Computed values

Within PET-OMat-S (machine-learned potential), Ga2 Ni1 Zn1 (P3̄m1, no. 164) is found to have a formation energy per atom of -0.15 eV per atom.
C6 Ta2 V1 W3 (Cm, no. 8) was studied in GGA-PBE (remark: doubtful: it includes the strain energy of another functional's geometry), where its formation energy per atom equals -0.18 eV per atom.